Zr5N2 (C2/c), interstitial Cu by r2SCAN → binding energy (BE) of one additional Cu atom -1.37 eV, ΔV_rel(Cu_i) 14.1 Å^3, total magnetic moment of the cell with one extra Cu atom relative to the pristine cell 0.00 μ_B
AlGd3O6 (Cmc21), Cu interstitial (Cu_i) by r2SCAN → binding energy (BE) of one additional Cu atom -4.40 eV, ΔV_rel(Cu_i) 11.2 Å^3, total magnetic moment of the cell with one extra Cu atom relative to the pristine cell 1 μ_B
Gd2SrO4 (Pnma), Cu interstitial (Cu_i) by r2SCAN → binding energy (BE) of one additional Cu atom -4.56 eV, ΔV_rel(Cu_i) 20.8 Å^3, total magnetic moment of the cell with one extra Cu atom relative to the pristine cell 1 μ_B
GaTi3C2 MAX phase, Cu interstitial (Cu_i) by r2SCAN → binding energy (BE) of one additional Cu atom -0.55 eV, ΔV_rel(Cu_i) 8.3 Å^3, total magnetic moment of the cell with one extra Cu atom relative to the pristine cell 0.00 μ_B
MoSc3N4 (P2/c), Cu interstitial (Cu_i) by r2SCAN (remark: may include the filling of a band) → binding energy (BE) of one additional Cu atom -5.87 eV
rutile SnO2, Cu interstitial (Cu_i) by r2SCAN (remark: may include the filling of a band) → binding energy (BE) of one additional Cu atom -3.04 eV
ZrAl4C4 (P-3m1), interstitial Cu by r2SCAN → binding energy (BE) of one additional Cu atom -1.63 eV, ΔV_rel(Cu_i) 7.6 Å^3, total magnetic moment of the cell with one extra Cu atom relative to the pristine cell 0.00 μ_B
W3Ti (Fm-3m), Cu interstitial (Cu_i) by r2SCAN (remark: with the framework broken) → binding energy (BE) of one additional Cu atom -6.27 eV
CdZn3Se4 (P-43m), interstitial Cu by r2SCAN (remark: may include the filling of a band) → binding energy (BE) of one additional Cu atom -2.49 eV
Mg2Cd2TeSe3 (C2), interstitial Cu by r2SCAN+rVV10 (remark: may include the filling of a band) → binding energy (BE) of one additional Cu atom -2.31 eV
CuGeAsTe (R3m), interstitial Cu by r2SCAN+rVV10 (remark: with one Ge atom pushed out of its site, with the framework broken) → binding energy (BE) of one additional Cu atom -0.74 eV
ordered Hf0.5Ti0.5N (R-3m), Cu interstitial (Cu_i) by r2SCAN → binding energy (BE) of one additional Cu atom -6.35 eV, ΔV_rel(Cu_i) 17.0 Å^3, total magnetic moment of the cell with one extra Cu atom relative to the pristine cell 0.00 μ_B
TiSiO4 (F-43m), Cu interstitial (Cu_i) by r2SCAN → binding energy (BE) of one additional Cu atom -2.99 eV, ΔV_rel(Cu_i) -75.0 Å^3, total magnetic moment of the cell with one extra Cu atom relative to the pristine cell 1 μ_B